DFT results

near-surface C out-diffusion in C54-TiSi₂(111) (Si-terminated) (axes a < b < c, 1.5 C atoms/nm², from its most stable site up to 2.15 Å deep to that on the surface) was studied in r2SCAN+rVV10 on rescaled rev-vdW-DF2 geometries (remark: not checked against measurements; the clean surface is partly reconstructed; a host atom moved far off its site), where its ZPE-uncorrected overall barrier equals 0.66 eV.
Within r2SCAN ΔSCF, a Ga atom (with a share of the trapped electrons; neighbours O at 1.94, 1.97 and 1.98 Å; nearest metal Zn at 2.55 Å; 1.5 Å from the defect) at an O vacancy (charge 0; the missing O was bonded to 1 Ga and 2 Zn; nearest metals Ga at 1.5 Å, Zn at 1.7 Å, Zn at 2.8 Å, In at 3.1 Å and Ga at 3.6 Å) in low-density a-InGaZnO₄ (ρ = 4.75 g/cm³) (remark: not checked against measurements; a learned potential made the glass) is found to have a XPS chemical shift ΔEb of the Ga 2p level relative to its mean in the defect-free film of -0.12 eV.